LaPdAl5 (P4/mmm) by r²SCAN → quadrupole coupling size (Pd) 28.4 MHz, highest NQR line (Pd) 8.53 MHz
CdO4Sb2 (C2/m) by r2SCAN+rVV10 → electron mass (along b) 0.56 m_e, electron mass (at 5° from c) 0.64 m_e, electron mass (at 5° from the normal to the bc plane) 1.8 m_e